Calculated properties

Formula; System; Functional; Thermodynamic energy threshold E_thr at 0 K [eV]
e + HC₃N → N + CHCC+ + 2e (dissociative ionization, gas phase); parent molecule: cyanoacetylene; ωB97M-V//ωB97X-D3(BJ); 17.51